Calculated properties

Hf2In4Ga intermetallic (space group P4/mbm), neutral indium antisite on the hafnium site (In_Hf), 28-atom cell, μi = μi(pure element) by r2SCAN meta-GGA -> defect formation energy 1.61 eV